First-principles data

Ba3NbO9SrTa in P3m1 | PW91 | mixing enthalpy with respect to P-3m1 Ba3SrNb2O9 and P-3m1 Ba3SrTa2O9 -0.216 meV/atom